1. Sr2Pd3Si5 (space group Ibam): DFT (r2SCAN) σ_abs/V for a small spherical nanoparticle in water at λ = 400–700 nm 23 μm²/μm³, σ_abs/V for a small spherical nanoparticle in water at λ = 700–1350 nm 6.5 μm²/μm³
2. Y4ZrPd15 (space group P4/mmm): DFT (r2SCAN) σ_abs/V for a small spherical nanoparticle in water at λ = 400–700 nm 7.9 μm²/μm³, σ_abs/V for a small spherical nanoparticle in water at λ = 700–1350 nm 4.2 μm²/μm³
3. CaIrAl2 (space group Pnma): DFT (r2SCAN) σ_abs/V for a small spherical nanoparticle in water at λ = 400–700 nm 16 μm²/μm³, σ_abs/V for a small spherical nanoparticle in water at λ = 700–1350 nm 5.0 μm²/μm³
4. YMg3Zn4 (space group P4/mmm): DFT (r2SCAN) σ_abs/V for a small spherical nanoparticle in water at λ = 400–700 nm 13 μm²/μm³, σ_abs/V for a small spherical nanoparticle in water at λ = 700–1350 nm 3.4 μm²/μm³
5. TiCo2Zn (space group Fm-3m): DFT (r2SCAN) σ_abs/V for a small spherical nanoparticle in water at λ = 400–700 nm 9.4 μm²/μm³, σ_abs/V for a small spherical nanoparticle in water at λ = 700–1350 nm 4.8 μm²/μm³
6. Ba6Sn2NF (space group Fm-3m): r2SCAN+rVV10 σ_abs/V for a small spherical nanoparticle in water at λ = 400–700 nm 17 μm²/μm³, σ_abs/V for a small spherical nanoparticle in water at λ = 700–1350 nm 5.3 μm²/μm³
7. Ta4NbIn (space group C2/m): DFT (r2SCAN) σ_abs/V for a small spherical nanoparticle in water at λ = 400–700 nm 12 μm²/μm³, σ_abs/V for a small spherical nanoparticle in water at λ = 700–1350 nm 4.0 μm²/μm³
8. Ni5Ga2Al (space group I4/mmm): DFT (r2SCAN) σ_abs/V for a small spherical nanoparticle in water at λ = 400–700 nm 23 μm²/μm³, σ_abs/V for a small spherical nanoparticle in water at λ = 700–1350 nm 4.5 μm²/μm³